Computed values

formula & system & functional & remark & F 1s BE (vs. E_vac of the adsorbate-free surface, one-point calibration to experiment) [eV] \\
\hline
bare α-Al2O3(0001) & F atom (bonded to Cl, and to Al of the surface) of intact adsorbed ClF3, coverage 0.73 per nm² & r2SCAN ΔSCF on r2SCAN+rVV10 geometries & its lab check passed, but had no case like this; at best metastable, as a reacted form is lower; less sure, as electrons probably drifted into a level that the hole pulls down & 691.33 \\
bare monoclinic HfO2(001) & F atom (bonded to 2 Hf of the surface) of reacted WF6 (split into F5OW (with O from the slab, on Hf) and F (on Hf)), coverage 0.95 per nm² & PBEsol ΔSCF on r2SCAN+rVV10 geometries & its lab check passed, but had no case like this; the surface is metastable, as it has a lower form; other products may be lower & 690.92 \\
OH-terminated α-cristobalite SiO2(101) bearing 4.9 single Si–OH groups per square nanometer & F atom (bonded to Al; accepting 2 H bonds from O) of intact adsorbed AlMe2F, coverage 0.61 per nm² & PBEsol ΔSCF on r2SCAN+rVV10 geometries & its lab check passed, but had no case like this & 691.15 \\
bare Si(100), with buckled dimers (p(2×2)) & F atom (bonded to Si; one of 2 alike) of intact adsorbed SiF2, coverage 0.85 per nm² & r2SCAN ΔSCF on r2SCAN+rVV10 geometries & its lab check passed, but had no case like this & 691.00 \\